Computed values

According to DFT (r2SCAN), In8AlGaSb10 (Cm, No. 8) has an alloy formation enthalpy from the Imm2 parent compounds In4GaSb5 and In4AlSb5 of 0.211 meV per atom.